Computed values

CTiV (P-3m1, trigonal), 2/2 SL by DFT-PBEsol => resistivity times mean free path, ρλ (in the basal plane) 13.27 10⁻¹⁶ Ω m², resistivity times mean free path, ρλ (along c) 17.83 10⁻¹⁶ Ω m², Poisson's ratio (Hill average) 0.276, longitudinal speed of sound in a polycrystal 7.675 km/s, transverse speed of sound in a polycrystal 4.267 km/s, elastic Debye temperature 624.5 K
IrNiSi₄ (iridium nickel silicide) (R-3m, rhombohedral) by DFT-PBEsol => resistivity times mean free path, ρλ (in the basal plane) 16.31 10⁻¹⁶ Ω m², resistivity times mean free path, ρλ (along c) 18.18 10⁻¹⁶ Ω m², Poisson's ratio (Hill average) 0.382, longitudinal speed of sound in a polycrystal 5.777 km/s, transverse speed of sound in a polycrystal 2.527 km/s, elastic Debye temperature 351.2 K
Mo₂SiP (P4mm, tetragonal) by DFT-r2SCAN => resistivity times mean free path, ρλ (in the basal plane) 12.83 10⁻¹⁶ Ω m², resistivity times mean free path, ρλ (along c) 13.84 10⁻¹⁶ Ω m²
HfInTe2 (R-3m), on the lattice of HfInSe2 by DFT-PBEsol => resistivity times mean free path, ρλ (in the basal plane) 14.20 10⁻¹⁶ Ω m², resistivity times mean free path, ρλ (along c) 17.09 10⁻¹⁶ Ω m²
Sc2HfPd (P4/mmm), on the lattice of Sc2HfCu by DFT-PBEsol => resistivity times mean free path, ρλ (in the basal plane) 8.417 10⁻¹⁶ Ω m², resistivity times mean free path, ρλ (along c) 12.29 10⁻¹⁶ Ω m²
ordered Ge₀.₅Si₀.₅TiSb (P-4m2, tetragonal) by DFT-PBEsol => resistivity times mean free path, ρλ (in the basal plane) 12.77 10⁻¹⁶ Ω m², resistivity times mean free path, ρλ (along c) 46.03 10⁻¹⁶ Ω m², Poisson's ratio (Hill average) 0.179, longitudinal speed of sound in a polycrystal 5.969 km/s, transverse speed of sound in a polycrystal 3.734 km/s, elastic Debye temperature 468.1 K
Pt₂InSn intermetallic (P4/mmm, tetragonal), in the Rh₂InSn lattice by DFT-r2SCAN => resistivity times mean free path, ρλ (in the basal plane) 10.65 10⁻¹⁶ Ω m², resistivity times mean free path, ρλ (along c) 8.969 10⁻¹⁶ Ω m²
BaAuMg₂Si (barium gold magnesium silicide) (I4mm, tetragonal) by DFT-PBEsol => resistivity times mean free path, ρλ (in the basal plane) 19.69 10⁻¹⁶ Ω m², resistivity times mean free path, ρλ (along c) 15.74 10⁻¹⁶ Ω m², Poisson's ratio (Hill average) 0.265, longitudinal speed of sound in a polycrystal 4.097 km/s, transverse speed of sound in a polycrystal 2.317 km/s, elastic Debye temperature 266.6 K
PtPd intermetallic (I4₁/amd, tetragonal) by DFT-r2SCAN => resistivity times mean free path, ρλ (in the basal plane) 4.686 10⁻¹⁶ Ω m², resistivity times mean free path, ρλ (along c) 5.621 10⁻¹⁶ Ω m², energy relative to the CuPt type structure 17.95 meV/atom
LaTi2Zn (P4mm) by DFT-r2SCAN => resistivity times mean free path, ρλ (in the basal plane) 8.842 10⁻¹⁶ Ω m², resistivity times mean free path, ρλ (along c) 17.98 10⁻¹⁶ Ω m²
HfWGeSi₃ (P4mm, tetragonal) by DFT-PBEsol => resistivity times mean free path, ρλ (in the basal plane) 12.85 10⁻¹⁶ Ω m², resistivity times mean free path, ρλ (along c) 30.17 10⁻¹⁶ Ω m², Poisson's ratio (Hill average) 0.187, longitudinal speed of sound in a polycrystal 6.087 km/s, transverse speed of sound in a polycrystal 3.775 km/s, elastic Debye temperature 503.9 K
Mo₂CuAl intermetallic (I4/mmm, tetragonal), in the V₂CuAl lattice by DFT-r2SCAN => resistivity times mean free path, ρλ (in the basal plane) 7.041 10⁻¹⁶ Ω m², resistivity times mean free path, ρλ (along c) 13.47 10⁻¹⁶ Ω m²
Pt, uniaxial [111] strain of +1% by DFT-PBEsol => resistivity times mean free path, ρλ (in the basal plane) 3.392 10⁻¹⁶ Ω m², resistivity times mean free path, ρλ (along c) 3.574 10⁻¹⁶ Ω m², energy relative to the unstrained cell 0.953 meV/atom, uniaxial stress, positive in tension 2.125 GPa
ZnAg intermetallic (I4₁/amd, tetragonal) by DFT-r2SCAN => resistivity times mean free path, ρλ (in the basal plane) 8.997 10⁻¹⁶ Ω m², resistivity times mean free path, ρλ (along c) 18.83 10⁻¹⁶ Ω m²
Au, uniaxial [001] strain of +1.5% by OFR2 => resistivity times mean free path, ρλ (in the basal plane) 8.427 10⁻¹⁶ Ω m², resistivity times mean free path, ρλ (along c) 8.358 10⁻¹⁶ Ω m²
Au₂GeSb (R3m, rhombohedral) by DFT-r2SCAN => resistivity times mean free path, ρλ (in the basal plane) 10.42 10⁻¹⁶ Ω m², resistivity times mean free path, ρλ (along c) 9.647 10⁻¹⁶ Ω m²
WNbGe₂ (tungsten niobium germanide) (P-6m2, hexagonal) by DFT-r2SCAN => resistivity times mean free path, ρλ (in the basal plane) 11.84 10⁻¹⁶ Ω m², resistivity times mean free path, ρλ (along c) 11.11 10⁻¹⁶ Ω m²
ordered Zr₀.₅Ti₁.₅Ta (P4/mmm, tetragonal) by DFT-PBEsol => resistivity times mean free path, ρλ (in the basal plane) 6.738 10⁻¹⁶ Ω m², resistivity times mean free path, ρλ (along c) 9.883 10⁻¹⁶ Ω m², Poisson's ratio (Hill average) 0.390, longitudinal speed of sound in a polycrystal 4.253 km/s, transverse speed of sound in a polycrystal 1.810 km/s, elastic Debye temperature 233.0 K
SrIrGe₂ (strontium iridium germanide) (R-3m, rhombohedral) by DFT-r2SCAN => resistivity times mean free path, ρλ (in the basal plane) 11.86 10⁻¹⁶ Ω m², resistivity times mean free path, ρλ (along c) 76.99 10⁻¹⁶ Ω m²
AuPd₂Sn intermetallic (P4/mmm, tetragonal) by DFT-r2SCAN => resistivity times mean free path, ρλ (in the basal plane) 9.346 10⁻¹⁶ Ω m², resistivity times mean free path, ρλ (along c) 9.387 10⁻¹⁶ Ω m²
bcc Ta, uniaxial [001] strain of +2% by LAK => resistivity times mean free path, ρλ (in the basal plane) 4.757 10⁻¹⁶ Ω m², resistivity times mean free path, ρλ (along c) 5.147 10⁻¹⁶ Ω m², energy relative to the unstrained cell 3.005 meV/atom, uniaxial stress, positive in tension 2.463 GPa
MgZr2Zn (P4/mmm) by DFT-PBEsol => resistivity times mean free path, ρλ (in the basal plane) 8.092 10⁻¹⁶ Ω m², resistivity times mean free path, ρλ (along c) 16.74 10⁻¹⁶ Ω m², Poisson's ratio (Hill average) 0.338, longitudinal speed of sound in a polycrystal 4.713 km/s, transverse speed of sound in a polycrystal 2.333 km/s, elastic Debye temperature 290.6 K
Ca₂PtN₂ (calcium platinum nitride) (I4/mmm, tetragonal) by DFT-PBEsol => resistivity times mean free path, ρλ (in the basal plane) 23.23 10⁻¹⁶ Ω m², resistivity times mean free path, ρλ (along c) 10.14 10⁻¹⁶ Ω m², Poisson's ratio (Hill average) 0.267, longitudinal speed of sound in a polycrystal 5.042 km/s, transverse speed of sound in a polycrystal 2.845 km/s, elastic Debye temperature 377.4 K
ordered Mg₀.₅Zn₀.₅Ti (P4mm, tetragonal) by DFT-r2SCAN => resistivity times mean free path, ρλ (in the basal plane) 14.48 10⁻¹⁶ Ω m²